Calculated properties

Compound & Space group & System & Method & Remark & Energy of formation [eV] \\
\hline
ZrTi4VN6 & P1 & neutral missing Ti atom (site 3 of 4), 36-atom supercell, referenced to the pure elements & r2SCAN+SOC & doubtful: it includes the strain energy of another functional's geometry & 2.92 \\
Ti3CrN4 & Pmmm & neutral missing Ti atom (site 1 of 2), 32-atom supercell, referenced to the pure elements & GGA-PBEsol & - & 3.87 \\
Ca2Pt3ZnSi4 & P-4m2 & neutral native Si interstitial, 40-atom supercell, referenced to the pure elements & PET-OMAD-S (machine-learned potential) & - & 2.49 \\
ScInGaN3 & C2 & neutral O interstitial, 36-atom cell, from the pure elements & r2SCAN+D3(BJ)-ATM & - & 0.14 \\
Sr3Al2SnGe & Imm2 & neutral Al-on-Sn antisite, 35-atom supercell, referenced to the pure elements & HSE & doubtful: it includes the strain energy of another functional's geometry & 1.08 \\
Ti3GeN2 & P63/mmc & neutral Ti vacancy (6-fold site), 48-atom cell, from the pure elements & SG4 & doubtful: it includes the strain energy of another functional's geometry & 4.06 \\
In4Ga3As2Sb5 & P1 & neutral As-on-Ga antisite (next to 6 Sb), 28-atom supercell, referenced to the pure elements & HSE & doubtful: it includes the strain energy of another functional's geometry & 0.19 \\
CdHg2S3 & I-4m2 & neutral missing Cd atom, 30-atom supercell, referenced to the pure elements & PET-OMat-S (machine-learned potential) & - & 3.49 \\
Y4AsSe3 & Pm-3m & neutral As vacancy, 32-atom cell, from the pure elements & r2SCAN+D3(BJ) & - & 4.36 \\
MnCu3Te4 & P-43m & neutral missing Cu atom, 32-atom supercell, referenced to the pure elements & PET-OMat-S (machine-learned potential) & - & 0.59 \\
C3Se2Cl4 & P21/m & neutral C vacancy (next to 2 C), 36-atom cell, from the pure elements & r2SCAN+D3(BJ) & - & 2.16 \\
Si8C7Ge & F-43m & neutral Ge-on-Si antisite (3-fold site), 64-atom supercell, referenced to the pure elements & HSE & doubtful: it includes the strain energy of another functional's geometry & 1.20 \\
Pt3In4 & R-3m & neutral native Pt interstitial, In-rich limit, 28-atom supercell & GGA-PBEsol & - & 0.89 \\
La3InO3 & C2/m & neutral missing O atom (site 3 of 3), 28-atom supercell, referenced to the pure elements & optPBE-vdW & doubtful: it includes the strain energy of another functional's geometry & 6.58 \\
BaY2O4 & Fd-3m & neutral native Y interstitial, 28-atom supercell, referenced to the pure elements & WC & doubtful: it includes the strain energy of another functional's geometry & 2.48 \\
TiRuNiAl & F-43m & neutral Al-on-Ni antisite, 32-atom supercell, referenced to the pure elements & r2SCAN+rVV10 & - & 0.62 \\
HgZn5S3Se3 & Pm & neutral missing Se atom (site 2 of 3), 24-atom supercell, referenced to the pure elements & r2SCAN+SOC & doubtful: it includes the strain energy of another functional's geometry & 4.00 \\
Ba3Ti2PbO9 & P-3m1 & neutral O vacancy (next to 1 Pb and 1 Ti), 30-atom cell, from the pure elements & r2SCAN+rVV10 & - & 2.13 \\
Hf2ZrTaS8 & P2/m & neutral Zr-on-Hf antisite (site 1 of 2), 24-atom supercell, referenced to the pure elements & GAM & doubtful: it includes the strain energy of another functional's geometry & 0.08 \\
HfZrPtTe6 & P3m1 & neutral missing Te atom (site 4 of 6), 36-atom supercell, referenced to the pure elements & LDA & doubtful: it includes the strain energy of another functional's geometry & 1.90 \\
Co5Ga3Sn2 & P21/m & neutral missing Sn atom (8-fold site), 40-atom supercell, referenced to the pure elements & r²SCAN & doubtful: the cells may be in different spin or electronic states, so their differences needn't come from the stated change & 0.18 \\
WMoSeTe3 & Pmm2 & neutral missing W atom (next to 2 Se and 4 Te), 24-atom supercell, referenced to the pure elements & optB88-vdW & doubtful: it includes the strain energy of another functional's geometry & 2.85 \\
Ta3Nb2N5 & P-6m2 & neutral native N interstitial, 40-atom supercell, referenced to the pure elements & r²SCAN & - & 4.55 \\
RhIn5 & Pmma & neutral missing In atom (site 1 of 4), Rh-rich limit, 24-atom supercell & PET-MAD-S 1.6 (machine-learned potential) & - & 0.63 \\